Computed values

1. Ba2LaCoO (barium lanthanum cobalt oxide) (space group C2/m): r2SCAN meta-GGA D_calc 4.81 g cm⁻³, E_coh per atom 4.13 eV/atom, total DOS at the Fermi energy 0.51 per eV per atom
2. chalcopyrite MnGeAs2: DFT (PBE) average volume per atom 23.6 Å3/atom
3. LaAu2 intermetallic (space group P6/mmm): r2SCAN meta-GGA shear modulus 16 GPa, elastic modulus 44 GPa
4. Mn2WF7 (manganese tungsten fluoride) (space group C2): r²SCAN+U calculated bandgap energy 3.64 eV
5. Mg2OsH4 (magnesium osmium hydride) (space group Cmcm): r²SCAN+rVV10 magnetic moment 0.00 μB per atom
6. NdAgSb2 (neodymium silver antimonide) (space group P4/nmm): r²SCAN+rVV10 D_calc 8.07 g cm⁻³, signed distance to the hull of all other phases (positive above) -68 meV/atom, total DOS at the Fermi energy 0.21 per eV per atom
7. Cs2CuSb (cesium copper antimonide) (space group Cmcm), temperature: 300, doping: 20: r²SCAN's bands with HSE06's correction to the gap (with spin-orbit coupling) calculated band gap with SOC (negative for band overlap) 1.82 eV
8. ZnNH (space group Cc), gap: G0W0, wavelength: 589, thickness: 500: r²SCAN with independent particles and G0W0's gap, where absorption reaches 1 per μm photon energy at which the absorption coefficient reaches 1 μm⁻¹ 2.53 eV
9. LuMgAl (space group Imma): r2SCAN meta-GGA average volume per atom 21.5 Å3/atom
10. RbSH (space group P21/m): r2SCAN meta-GGA D_calc 2.47 g cm⁻³, signed distance to the hull of all other phases (positive above) -151 meV/atom, E_coh per atom 2.92 eV/atom
11. Sr3Mo2O5I2 (space group I4/mmm): HSE06 hybrid DFT calculated bandgap energy 2.06 eV
12. Ba4Nb2O9 (barium niobium oxide) (space group P-3m1): HSE06 hybrid DFT formation enthalpy -2.94 eV/atom
13. Li6NH3 (space group Pm-3n): DFT (PBE) formation enthalpy -0.32 eV/atom
14. LuOCl (space group P4/nmm): DFT (PBE) magnetic moment 0.00 μB per atom
15. RbCaAs (rubidium calcium arsenide) (space group P4/nmm): r2SCAN meta-GGA D_calc 3.17 g cm⁻³, signed distance to the hull of all other phases (positive above) -108 meV/atom, E_coh per atom 2.94 eV/atom
16. NaBa2BrF4 (space group P4/mmm): DFT (PBE) average volume per atom 23.4 Å3/atom
17. Mn5H2F8 (space group I41md): r²SCAN+U average volume per atom 12.7 Å3/atom
18. Ca4MgO5 (calcium magnesium oxide) (space group Cm), ISPIN = 1: r²SCAN+U calculated bandgap energy 4.02 eV
19. V4NF5 (space group C2): r²SCAN+U D_calc 4.26 g cm⁻³, signed distance to the hull of all other phases (positive above) 334 meV/atom
20. Ti2Cu intermetallic (space group I4/mmm): DFT (PBE) magnetic moment 0.00 μB per atom
21. Na3InCl6 (sodium indium chloride) (space group P-31c): r²SCAN+rVV10 formation enthalpy -1.88 eV/atom
22. Tl3CrS4 (space group I-43m): r²SCAN+rVV10 (remark: the magnetic order is undecided) magnetic moment 0.12 μB per atom
23. CsCuSe (cesium copper selenide) (space group Cmcm): DFT (PBE) calculated lowest direct bandgap 1.53 eV
24. Ba4PbBiO8 (barium lead bismuth oxide) (space group Cmmm): r2SCAN meta-GGA average volume per atom 18.1 Å3/atom